- gaseous RhH2Cl, name: chlorodihydridorhodium: CCSD(T)//ωB97X-D3(BJ) (remark: not checked against measurements; a species has a lower, rearranged form) vertical IE 9.49 eV, VEA 1.31 eV, EA (adiabatic) 2.42 eV
- gaseous FeOCl, name: chlorooxoiron: ωB97M-V//ωB97X-D3(BJ) (remark: not checked against measurements; a ground state's spin is unsure; spin-contaminated) vertical IE 10.95 eV
- gaseous TiCp(NMe2), name: (cyclopentadienyl)(dimethylamido)titanium: ωB97M-V//ωB97X-D3(BJ) (remark: not checked against measurements) vertical IE 5.86 eV, adiabatic ionisation potential (AIP) for forming the rearranged cation 5.62 eV
- gaseous SeI2, name: selenium diiodide: CCSD(T)//ωB97X-D3(BJ) (remark: not checked against measurements) vertical IE 8.48 eV, adiabatic IP 8.52 eV, EA (adiabatic) 2.42 eV
- gaseous InMe2(OH), name: hydroxodimethylindium: B2GP-PLYP-D3(BJ)//ωB97X-D3(BJ) (remark: not checked against measurements) vertical IE 9.57 eV, adiabatic IP 8.58 eV, EA (adiabatic) 0.38 eV, VDE of the anion 1.17 eV
- gaseous Ni(OH)(acac), name: (acetylacetonato)(hydroxo)nickel: PBE0-D3(BJ)//ωB97X-D3(BJ) (remark: not checked against measurements) vertical IE 8.82 eV, EA (adiabatic) 1.05 eV, VDE of the anion 1.43 eV
- gaseous NbF5, name: niobium pentafluoride: PBE0-D3(BJ)//ωB97X-D3(BJ) (remark: not checked against measurements) vertical IE 14.58 eV, adiabatic IP 13.14 eV, VEA 1.13 eV, EA (adiabatic) 1.80 eV, VDE of the anion 2.53 eV
- gaseous Al(vinyl)Cl2, name: dichloro(vinyl)aluminium: CCSD(T)//ωB97X-D3(BJ) (remark: not checked against measurements) vertical IE 10.93 eV, adiabatic IP 9.94 eV, EA (adiabatic) 0.87 eV, VDE of the anion 1.97 eV